Relaxed structures from a DFT study of interstitial O near the interface of Al2O3 on Ga-terminated GaAs(001)

They can include metastable forms and reference structures, such as a clean host or a free molecule. Learned potentials proposed many of the starting structures, and made any amorphous part.

A periodic cell (Al112As96Ga112H4O191, charge -1, net moment 1 μB), relaxed in HSE06:
515
Lattice="11.3358 11.3358 0 -11.3358 11.3358 0 -0.0466 0.1965 31.2178" pbc="T T T"
Ga 8.68 8.681 0.146
O 1.745 4.08 0.227
Ga -2.674 8.691 0.155
Ga -8.77 8.817 0.222
Ga 2.565 8.818 0.225
O 1.703 15.352 0.241
Ga 0.143 11.247 0.339
Ga -11.205 11.251 0.316
Ga -3.163 14.077 0.258
Ga 8.163 14.082 0.251
Ga -5.53 16.824 0.323
Ga 5.789 16.832 0.311
Ga -6.065 11.811 0.49
Ga 5.263 11.818 0.477
Ga 2.866 2.895 0.967
Ga 2.857 14.208 0.993
As -1.527 4.29 1.38
As 1.234 7.147 1.445
As -1.516 15.615 1.387
As 7.114 7.237 1.459
As -4.291 7.265 1.47
As 1.257 18.483 1.465
As -1.441 10.041 1.749
As 9.893 10.046 1.734
As -7.24 10.05 1.688
As 4.107 10.064 1.677
As 4.376 4.418 1.948
As -10 12.671 1.913
As -4.375 12.814 1.883
As 6.966 12.796 1.868
As 4.358 15.773 1.945
As 1.354 12.622 1.973
Ga -2.903 5.735 2.896
Ga 5.658 8.614 2.91
Ga -0.11 2.977 3.001
Ga 2.681 5.839 2.976
Ga -5.738 8.606 2.998
Ga -0.12 14.281 3.001
Ga -2.894 17.016 2.959
Ga 2.684 17.177 3.035
Ga -0.031 8.514 3.071
Ga -0.04 19.859 3.054
Ga -2.892 11.381 3.191
Ga 8.449 11.371 3.198
Ga -8.547 11.341 3.287
Ga 5.694 14.299 3.319
Ga 2.825 11.283 3.352
Ga -5.6 14.342 3.375
As 4.174 7.264 4.267
As -1.53 7.118 4.416
As 1.323 15.682 4.449
As -1.481 18.447 4.434
As -1.491 1.562 4.503
As 1.332 4.369 4.454
As -7.182 7.226 4.459
As 6.998 9.945 4.522
As -4.35 9.961 4.524
As -1.497 12.887 4.519
As -4.21 4.428 4.562
As -7.128 12.836 4.586
As 4.213 12.846 4.617
As 1.321 21.258 4.578
As 1.353 9.839 4.653
As -4.275 15.865 4.654
Ga 2.718 2.897 5.924
Ga -0.142 5.739 5.882
Ga -5.753 5.799 5.892
Ga -2.91 8.537 5.906
Ga 8.462 8.525 5.906
Ga -0.071 11.408 5.919
Ga 11.251 11.429 5.918
Ga -2.897 14.324 5.941
Ga 2.729 14.279 5.938
Ga -0.073 17.083 5.913
Ga -2.867 2.946 5.976
Ga -5.719 11.419 5.985
Ga 5.653 11.434 5.986
Ga 2.779 19.913 5.981
Ga 5.311 6.011 6.112
Ga 3.034 8.352 6.171
O 4.016 7.059 7.169
As -1.529 10.018 7.32
As 9.849 9.998 7.318
As -7.135 15.519 7.338
As 4.185 15.699 7.324
As 1.315 1.492 7.359
As -1.474 4.337 7.387
As -4.341 7.171 7.361
As 1.121 7.2 7.356
As 7.069 7.184 7.379
As -7.151 10.008 7.385
As 4.218 10.102 7.409
As 1.327 12.838 7.356
As -4.282 12.855 7.356
As 7.057 12.868 7.377
As -1.457 15.676 7.377
As 1.347 18.491 7.36
Ga 3.01 6.005 8.472
Ga -0.031 2.959 8.812
Ga -2.917 5.75 8.779
Ga -5.732 8.602 8.797
Ga -0.161 8.643 8.807
Ga 5.6 8.589 8.767
Ga -8.576 11.429 8.787
Ga -2.893 11.434 8.757
Ga 8.474 11.426 8.771
Ga 2.76 11.455 8.8
Ga -5.726 14.204 8.792
Ga -0.078 14.249 8.785
Ga 5.591 14.274 8.768
Ga -2.889 17.083 8.782
Ga 2.781 17.099 8.77
Ga -0.066 19.94 8.771
As 1.44 4.456 10.043
As -1.536 7.186 10.213
As -4.3 10.03 10.183
As 1.349 10.006 10.221
As 7.051 10.034 10.174
As -7.156 12.826 10.216
As -1.486 12.821 10.214
As 9.874 12.841 10.205
As 4.192 12.857 10.206
As -4.331 15.674 10.208
As 1.363 15.671 10.159
As 7.007 15.673 10.218
As -1.49 18.525 10.191
As 4.173 18.531 10.21
As 1.353 21.343 10.226
As 4.197 7.228 10.258
Ga 2.722 2.982 11.517
Ga -0.012 5.755 11.505
Ga -5.733 5.795 11.622
Ga 5.61 5.803 11.629
Ga -2.927 8.614 11.633
Ga 8.435 8.627 11.608
Ga -5.711 11.421 11.612
Ga -0.049 11.434 11.65
Ga 5.653 11.433 11.593
Ga -2.942 14.214 11.622
Ga 8.411 14.209 11.627
Ga 2.747 14.263 11.588
Ga -0.04 17.108 11.552
Ga -0.046 0.113 11.652
Ga 2.772 8.602 11.692
Ga 2.767 19.932 11.678
As -1.432 4.33 12.912
As -1.444 15.654 12.926
As 1.384 1.566 13.033
As 4.141 4.355 12.951
As 1.315 7.132 13.046
As 4.254 10.057 13.045
As 4.142 15.696 12.968
As -4.369 7.259 13.066
As 6.997 7.266 13.053
As -7.089 10.031 13.055
As -1.465 9.984 13.056
As 9.883 9.989 13.054
As -4.348 12.804 13.107
As 6.995 12.811 13.11
As 1.371 12.873 13.062
As 1.328 18.467 13.058
Ga -2.843 5.768 14.242
Ga -2.845 17.106 14.25
Ga -0.06 2.994 14.431
Ga 2.775 5.718 14.441
Ga -8.46 11.515 14.429
Ga 2.885 11.506 14.447
Ga -5.86 14.293 14.4
Ga -0.068 14.323 14.442
Ga 5.486 14.295 14.41
Ga -0.032 8.59 14.494
Ga -2.905 11.325 14.496
Ga 8.439 11.327 14.494
Ga 2.772 17.048 14.462
Ga -0.028 19.934 14.497
Ga -5.8 8.619 14.611
Ga 5.549 8.626 14.584
As -4.345 4.454 15.585
As -4.354 15.788 15.581
As -1.499 7.053 15.833
As -9.752 9.97 15.782
As 1.58 9.962 15.784
As -1.47 12.833 15.809
As 9.874 12.838 15.801
As -1.494 18.391 15.834
As 4.003 7.216 15.89
As 3.997 18.541 15.913
As 1.36 4.321 15.957
As -7.226 12.992 15.997
As 4.112 12.996 16.003
As 1.352 15.652 15.964
As -4.251 9.96 16.09
As 7.088 9.963 16.083
Ga -3.127 14.234 16.897
Ga 8.218 14.231 16.898
Ga 5.615 5.837 17.044
Ga -11.111 11.535 16.977
Ga 0.223 11.53 16.977
Ga -5.716 5.828 17.054
Ga -5.527 11.739 17.229
Ga 5.814 11.739 17.227
Ga 0.162 5.98 17.329
Ga -3.134 8.029 17.348
Ga 0.16 17.319 17.332
Ga -3.134 19.37 17.344
Ga 2.377 2.729 17.607
Ga 2.377 14.062 17.61
Ga 2.646 8.584 17.687
Ga 2.645 19.924 17.695
O 0.904 7.681 17.916
O -4.349 13.119 17.9
O 6.993 13.118 17.899
O 0.904 19.022 17.917
O -4.673 7.167 17.965
O 6.663 7.171 17.96
H -6.318 16.111 18.051
H 5.027 16.093 18.056
O -10.044 12.575 18.192
O 1.291 12.572 18.192
O -0.165 10.412 18.437
O -0.165 21.751 18.436
O -2.631 3.688 18.468
O -2.633 15.023 18.467
O -7.023 8.394 18.661
O 4.311 8.389 18.659
O -6.538 11.224 18.701
O 4.801 11.221 18.698
Al -0.232 8.705 18.814
Al -0.234 20.046 18.813
O -0.084 5.081 18.929
O -1.911 8.016 18.865
O -0.085 16.418 18.93
O -1.912 19.356 18.864
O 2.821 3.885 19.012
O 2.82 15.222 19.013
O -9.013 9.985 19.221
O 2.323 9.984 19.22
Al 5.815 7.619 19.547
Al -3.79 13.777 19.505
Al 7.547 13.778 19.505
Al -5.521 7.621 19.55
Al -10.213 11.294 19.553
Al 1.123 11.291 19.553
Al -1.311 3.879 19.689
Al -1.312 15.214 19.688
Al 4.022 9.748 19.795
Al -7.314 9.751 19.798
Al 1.378 4.752 20.127
Al -6.12 12.12 20.114
Al 5.216 12.118 20.111
O -4.952 15.117 20.087
O 6.385 15.117 20.089
Al -6.953 15.381 20.084
Al 4.383 15.38 20.082
Al 1.378 16.087 20.127
O 4.928 6.059 20.235
O 4.927 17.397 20.233
O -2.206 2.311 20.325
O 1.887 6.592 20.293
O -4.411 12.088 20.329
O 6.925 12.088 20.327
O -2.206 13.644 20.323
O 1.887 17.928 20.292
O 0.337 3.172 20.358
O -3.992 6.914 20.409
O 0.337 14.507 20.356
O -3.991 18.248 20.405
O -5.265 9.305 20.459
O 6.071 9.304 20.456
Al -2.454 7.694 20.582
O -0.02 8.594 20.59
Al -2.454 19.03 20.58
O -0.02 19.932 20.589
O -6.981 13.563 20.692
O 4.354 13.562 20.688
Al -4.113 5.204 20.814
O -0.435 11.281 20.784
O 10.9 11.282 20.783
Al -4.112 16.539 20.811
O -2.298 4.918 20.866
O -2.297 16.252 20.866
Al 3.471 6.691 21.048
O -9.478 12.222 21.003
O 1.858 12.221 21.001
Al 3.471 18.027 21.048
O -2.597 9.372 21.113
O 8.739 9.372 21.114
O -7.503 8.443 21.173
O 3.833 8.443 21.172
Al -4.003 10.502 21.214
Al 7.332 10.502 21.212
O -7.054 11.017 21.189
O 4.283 11.016 21.187
O 3.09 4.654 21.284
O 3.092 15.989 21.283
Al 0.577 7.073 21.41
Al -1.598 12.459 21.358
Al 9.738 12.46 21.359
Al 0.576 18.409 21.409
O 0.301 5.298 21.649
Al -0.93 9.798 21.591
O 0.303 16.633 21.649
Al -0.93 21.135 21.591
Al 0.898 2.206 21.67
Al 0.898 13.54 21.668
Al -7.945 12.52 21.821
Al 3.391 12.518 21.818
O -1.447 18.477 22.048
O -1.448 7.142 22.052
Al -6.307 9.267 22.249
Al 5.029 9.266 22.247
O -2.766 11.577 22.235
O 8.568 11.578 22.234
Al -1.347 5.269 22.391
Al -1.346 16.604 22.39
O -4.582 5.206 22.532
O -4.579 16.541 22.53
O -0.567 1.845 22.623
O -0.567 13.18 22.623
O 2.165 2.738 22.818
O 6.476 10.324 22.85
O 2.164 14.073 22.817
O 3.55 6.552 22.92
O -4.86 10.324 22.852
O 3.55 17.888 22.92
Al 2.988 4.478 23.038
O 1.057 7.684 23.015
O -5.296 7.87 23.047
O 6.042 7.871 23.043
Al 2.987 15.811 23.036
O 1.056 19.021 23.013
O -2.315 3.858 23.318
Al -5.946 6.184 23.336
Al 5.393 6.184 23.333
O -0.585 9.682 23.325
O -4.659 13.447 23.271
O 6.675 13.448 23.271
O -2.313 15.192 23.316
O -0.584 21.021 23.324
O -7.347 12.191 23.46
O 3.988 12.191 23.458
Al -4.104 15.132 23.512
Al 7.23 15.133 23.514
O -7.606 9.405 23.604
O 3.73 9.404 23.603
O -6.702 15.711 23.629
O 4.631 15.711 23.632
Al -0.681 7.623 23.822
Al 2.652 7.921 23.792
Al -3.673 11.679 23.762
Al 7.661 11.681 23.761
Al -0.681 18.959 23.821
Al 2.651 19.258 23.789
Al -1.497 2.458 24
O -0.702 5.828 24.021
Al -1.497 13.793 24
O -0.7 17.164 24.02
Al -4.199 8.861 24.097
Al 7.138 8.862 24.094
O -9.844 12.017 24.272
O 1.49 12.014 24.27
Al -5.997 12.953 24.28
Al 5.337 12.954 24.28
Al 0.382 10.658 24.471
Al -8.252 10.894 24.452
Al 3.083 10.893 24.45
Al 0.382 21.997 24.47
Al 1.537 2.567 24.607
O 2.025 4.436 24.554
O -3.09 10.187 24.576
O 8.246 10.189 24.576
Al 1.536 13.899 24.605
O 2.025 15.77 24.552
O -2.562 7.809 24.686
O -2.559 19.147 24.682
O -2.571 12.727 24.84
O 8.763 12.728 24.839
O -0.177 3.083 24.954
O 1.767 9.683 25.007
O -0.177 14.418 24.953
O 1.767 21.022 25.005
O -6.033 6.282 25.088
O 5.31 6.283 25.085
O -4.911 11.83 25.212
O 6.423 11.832 25.21
O -4.511 15.548 25.159
O 6.819 15.549 25.161
Al -0.464 4.803 25.389
Al -6.318 15.79 25.417
Al 5.012 15.791 25.422
Al -0.463 16.138 25.388
O 2.323 7.18 25.466
Al -1.851 9.376 25.502
O -6.652 13.981 25.521
O 4.679 13.982 25.521
O 2.322 18.518 25.462
Al -1.85 20.714 25.501
O -0.313 8.172 25.563
O -5.221 8.952 25.631
O 6.118 8.953 25.628
O -0.312 19.509 25.562
O -0.724 10.77 25.823
O -0.724 22.109 25.822
O -7.344 11.392 25.931
O 3.991 11.391 25.928
Al 2.244 5.458 26.01
Al 2.242 16.795 26.003
Al 1.335 8.462 26.224
Al 1.335 19.799 26.222
O -1.943 5.128 26.321
Al -5.48 7.33 26.35
Al 5.863 7.331 26.346
O -1.939 16.464 26.32
O 2.027 2.294 26.366
Al -5.685 10.523 26.373
Al 5.652 10.523 26.371
Al -3.541 12.48 26.418
Al 7.795 12.479 26.416
O 2.024 13.623 26.364
Al -2.374 7.094 26.497
Al -2.367 18.43 26.496
O 3.753 4.867 26.636
Al -7.633 13.06 26.597
Al 3.7 13.057 26.597
O 3.745 16.205 26.645
Al -3.726 4.566 26.717
O 0.624 5.228 26.725
Al -3.722 15.904 26.717
O 0.627 16.565 26.724
O -3.993 6.503 26.823
O -3.987 17.84 26.821
O -3.416 14.109 27.034
O 7.919 14.109 27.033
O -2.455 8.905 27.096
O -2.449 20.238 27.094
O -6.73 7.233 27.585
O 4.616 7.237 27.583
Al -0.803 11.074 27.552
Al 10.539 11.081 27.551
O -4.653 11.49 27.609
O 6.689 11.483 27.604
O 2.084 9.017 27.743
O 2.088 20.354 27.74
Al 0.859 2.294 27.764
O -6.505 9.839 27.846
O 4.826 9.839 27.842
O -2.261 12.014 27.792
O 9.079 12.017 27.793
Al 0.855 13.623 27.761
O -5.295 15.864 27.776
O 6.039 15.861 27.78
O -0.665 3.157 27.979
O -1.384 6.911 27.982
O -10.639 11.888 28.015
O 0.689 11.883 28.017
O -0.665 14.493 27.979
O -1.376 18.245 27.981
Al -0.934 5.168 28.08
Al -0.926 16.504 28.082
O -6.988 13.009 28.211
O 4.349 13.005 28.21
Al 4.498 5.54 28.254
Al 4.499 16.871 28.262
Al -2.324 2.647 28.417
Al -7.595 8.543 28.382
Al 3.74 8.539 28.382
Al -2.324 13.987 28.419
O -0.328 9.69 28.507
O -0.319 21.029 28.498
O -2.723 4.511 28.715
O -2.722 15.848 28.714
Al -1.679 8.539 28.76
Al -6.503 11.315 28.769
Al 4.826 11.31 28.769
Al -1.665 19.874 28.756
Al -9.911 10.349 28.91
Al 1.42 10.349 28.914
O 1.862 2.833 29.103
O 3.008 5.391 29.08
O 1.858 14.16 29.097
O 3.043 16.681 29.138
Al 7.696 11.448 29.21
Al -3.642 11.455 29.214
Al -4.395 4.855 29.271
O -8.314 11.286 29.273
O 3.018 11.29 29.276
Al -4.398 16.184 29.272
Al -8.205 13.044 29.523
Al 3.132 13.049 29.521
O 0.088 5.331 29.57
O 0.103 16.666 29.571
O -5.655 6.027 29.717
O 5.664 6.005 29.724
O -2.911 9.845 29.71
O 8.432 9.838 29.703
Al 1.708 4.573 29.775
Al 1.71 15.884 29.794
O -3.039 13.179 29.868
O 8.292 13.181 29.867
O -7.838 8.473 30.052
O 3.502 8.485 30.054
O -5.324 11.452 30.078
O 6.01 11.451 30.072
H -0.563 0.958 30.395
H -0.54 12.324 30.439
O -1.531 19.054 30.45
O -1.572 7.713 30.452
O 1.174 10.147 30.695
O 1.176 21.482 30.692
O -4.417 15.555 30.904
O 6.906 15.56 30.904
O -7.402 13.291 31.041
O 3.929 13.306 31.042
Ga -0.491 6.252 31.123
Ga -0.476 17.579 31.131
